1. rhombohedral La$_3$Ag$_2$In$_7$ (R$\bar{3}$m): r²SCAN Ag-site V$_{zz}$ -2.24 ×10²¹ V/m², asymmetry parameter η of the Ag EFG tensor 0.00